GGA-PBEsol gives orthorhombic Bi₂WO₆ [Aea2] (+1.6% uniaxial strain along [001], other dimensions held) a hole mass (harmonic mean over directions) of 3.313 m_e, an energy relative to the unstrained cell of 1.400 meV/atom and a uniaxial stress, positive in tension of 2.263 GPa.

r2SCAN meta-GGA predicts that Sb2FeAlO6 [C2/m] (remark: doubtful) has a net moment of 0.25 μB per atom.

GGA-PBE gives rhombohedral LaBiFe₂O₆ [R3] (-1.5% biaxial strain in the (11-20) plane) a net moment of 0.00 μB per atom.

MACE-MPA-0 (machine-learned potential) gives orthorhombic HfTiO₄ [Pnc2] (+2.4% biaxial strain in the (001) plane, other dimensions held) an energy relative to the unstrained cell of 17.83 meV/atom and a mean in-plane stress, positive in tension of 9.892 GPa.

HSE06@PBE gives orthorhombic In₄Te₃S [Cmmm] a calculated band gap of 0.48 eV.

r2SCAN meta-GGA predicts that trigonal TiO₂ [P3₁21] (+1% uniaxial strain along [11-20], other dimensions held) has a mean distance to the nearest neighbour of 1.812 Å, a shortest distance from Ti to its first shell of neighbours of 1.811 Å and a longest distance from Ti to its first shell of neighbours of 1.813 Å.

revTPSS gives monoclinic Ag₄PdNiSn₂ [Pm] (-1% biaxial strain in the (001) plane) a density of states within about 0.2 eV of the Fermi level of 0.402 states/eV per atom.

GGA-PBE gives orthorhombic AgNiCu₂Al₄ [Pmmm] an energy of formation of -0.23 eV per atom.

GGA-PBEsol predicts that orthorhombic PdNi₅GeSi₅ [Pmm2] has a density of states within about 0.4 eV of the Fermi level of 0.284 states/eV per atom.

PW91 gives a sheet of GaSBr (on the lattice of CrSBr) an ionization potential of 5.97 eV.

GFN1-xTB (tight binding) predicts that rhombohedral Pb₅SeTe₄ [R3̄m] (-4.5% uniaxial strain along [11-20]) has an energy relative to the unstrained cell of 10.12 meV/atom and a uniaxial stress, positive in tension of -2.305 GPa.

GGA-PBEsol predicts that trigonal MgCdHgTe₃ [P3m1] has a volume of 34.1 Å³ per atom.